Crystal  Symmetry  Case  Theory  Remark  Result  measured
Mg2InSbO6  R3  -  HSE06 hybrid DFT  -  formation energy -2.06 eV/atom  -
Ga2V3O8  Cmce  -  r2SCAN+rVV10  -  max. atomic moment 1.23 μ_B; spontaneous magnetization 0.00 T; lowest energy among non-FM spin configurations, referenced to FM -32 meV per magnetic atom  -
ordered In0.5Al0.5Sb  P-4m2  Va(Al)⁰, in the aluminum-rich limit  r2SCAN+rVV10  -  E_form 2.75 eV  -
Ta3Ga2N  P4132  -  DFT (PBEsol)  -  incompressibility 229 GPa  -
YCr2B6  Immm  NSP calculation  r2SCAN meta-GGA  -  theoretical Eg 0.00 eV  -
ordered In1.75Ga0.25V2O7  C2  -  r2SCAN+U  -  formation energy -2.21 eV/atom  -
Sr16IrV7O32  P4/mmm  -  r2SCAN+U  -  total magnetic moment per atom 0.04 μ_B/atom  -
C15 HfCo2  Fd-3m  -  r2SCAN meta-GGA  -  max. atomic moment 1.34 μ_B; spontaneous magnetization 0.58 T; magnitude of the spin polarisation of the Fermi-level density of states 10 %; lowest energy among non-FM spin configurations, referenced to FM 71 meV per magnetic atom  -
orthorhombic perovskite BiInO3  Pna2_1  -  r2SCAN meta-GGA  -  formation energy -1.54 eV/atom  -
K2MoF5  Pnma  -  r2SCAN+rVV10  -  total magnetic moment per atom 0.00 μ_B/atom  -
(11-21) β-Ta2N surface  -  -  r2SCAN meta-GGA  on (11−21), next to Ta  H2 dissociation barrier relative to the adsorbed molecule at the r2SCAN level 0.08 eV; DFT-r2SCAN energy of side-by-side H2 dissociation products -2.20 eV; r2SCAN TS energy for H2 dissociation relative to the gas-phase molecule and clean surface -0.53 eV  -
ordered YTe0.25S0.75  P6_3/mmc  -  r2SCAN meta-GGA  -  formation energy -2.10 eV/atom  -
(11-20) ordered Mg0.5Zn0.5Se surface  R3m  -  r2SCAN meta-GGA  -  r2SCAN molecular adsorption energy of H2 -0.14 eV  -
Rb4SBr2  I4_1/amd  -  r2SCAN+rVV10  -  mass density 3.21 g/cm³; signed distance to the hull of all other phases (positive above) 51 meV atom⁻¹; cohesive energy 2.95 eV/atom  -
LiFeSi4O10  P2/c  -  r2SCAN+U  -  mass density 2.50 g/cm³; signed distance to the hull of all other phases (positive above) 27 meV atom⁻¹  -
Fe2IrGa  F-43m  -  r2SCAN meta-GGA  -  total magnetic moment per atom 1.45 μ_B/atom  -
Mn2Si  P6_3/mmc  -  r2SCAN meta-GGA  -  mass density 6.04 g/cm³; signed distance to the hull of all other phases (positive above) 90 meV atom⁻¹; cohesive energy 3.97 eV/atom; N(EF) 0.34 per eV per atom  Mn2Si (phase not stated): density 6.2 g/cm³ (288 K)
RbHoP2O7  P21/c  -  r2SCAN+rVV10  -  atomic volume 15.6 Å³ per atom  -
(20-21) NaSnN surface  P6_3mc  -  r2SCAN+rVV10  may be polar  surface formation energy 1.04 J m⁻²  -
BaAs2  Pc  H(i)  r2SCAN, against HSE06's band edges  -  donor level below the CBM 0.21 eV; depth of the defect's deepest level from the nearer band edge 0.21 eV; acceptor ionisation energy (EA − EV) 0.67 eV; ΔE_form(H_i, q = +1) at the VBM 0.74 eV  -
Ni6SnTeSe  I4mm  -  r2SCAN+rVV10  -  formation energy -0.20 eV/atom  -
(010) MnFeSi2 surface  P2_1  -  RPBE  -  E_ads(N) from RPBE 0.03 eV  -
YHf2N3  P6_3mc  -  r2SCAN meta-GGA  -  shear modulus 167 GPa; E 405 GPa  -
Zr5Sn3B  P63/mcm  -  r2SCAN meta-GGA  -  atomic volume 20.5 Å³ per atom  -